Pd4Au3Ag2Cd3 (P-3m1) | r2SCAN meta-GGA | density of states within about 0.4 eV of the Fermi level: 0.315 states/eV per atom
ferroelectric LiTaO3 (R3c) | PBE0@PBE (remark: doubtful: the k-points may have missed a band edge, or a crossing of bands) | calculated band gap: 6.33 eV; vs lab value: band gap 4.7 eV
gallium selenide (GaSe), 2D sheet | DFT (PBE) | calculated band gap: 1.82 eV
TaNBr (P-3m1), +3% equibiaxial strain in (0001) | DFT (PBE) | density of states within about 0.4 eV of the Fermi level: 0.538 states/eV per atom
CrGaBr6, 2D sheet | DFT (PBEsol) | mean distance to the nearest neighbour: 2.488 Å | height between the outermost atoms: 2.883 Å | lattice constant a: 6.370 Å | mean distance from the Ga site to its 6 nearest neighbours: 2.539 Å
Co2OS (P-6m2), under 10 GPa | DFT (PBEsol) | lattice constant a: 2.982 Å | lattice constant c: 4.976 Å | density: 7.192 g/cm³ | mean distance to the nearest neighbour: 2.122 Å
Zr2Fe (I4/mcm), +2.25% shear strain between [001] and [110] | r2SCAN meta-GGA | mean distance to the nearest neighbour: 2.679 Å | shortest distance from Fe to its first shell of neighbours: 2.671 Å | longest distance from Fe to its first shell of neighbours: 2.875 Å
LiAlSn2O6 (R3) | rigid-ion Morse (force field) | shear modulus (Hill average): 72.71 GPa | Young's modulus (Hill average): 190.9 GPa | elastic constant C11: 315.1 GPa | elastic constant C12: 118.5 GPa | elastic constant C13: 94.92 GPa | elastic constant C33: 287.0 GPa